Calculated properties

formula & symmetry & method & result \\
\hline
MnCo10Ga4Al5 & I4/m & r²SCAN & crystal density 7.64 g/cm3; decomposition energy (negative if stable) 14 meV per atom; cohesive energy of the solid 4.35 eV per atom; density of states at the Fermi level 0.28 per eV per atom \\
BaLaH$_3$O & P2$_1$/m & r2SCAN+rVV10 & crystal density 5.04 g/cm3; decomposition energy (negative if stable) 35 meV per atom; cohesive energy of the solid 4.24 eV per atom \\
Ba$_{23}$Sr$_6$ZnO$_{30}$ & P1 & PBE0 & crystal density 5.79 g/cm3 \\
AcGe$_3$ & I4/mmm & r²SCAN & crystal density 7.90 g/cm3; cohesive energy of the solid 4.20 eV per atom; density of states at the Fermi level 0.317 per eV per atom \\